With HSE06 hybrid DFT, we obtain for H at an interstitial site complexed with a C-on-N substitution in h-boron nitride (remark: shallow levels aren't counted) a highest stable charge state q_max of 0 e.
Calculations on O at an interstitial site complexed with O at an interstitial site in beta-trisilicon tetranitride in P63/m with HSE06 hybrid DFT (remark: O_i–O_i can rearrange into a lower defect; shallow levels aren't counted) yield a highest stable charge state q_max of 0 e.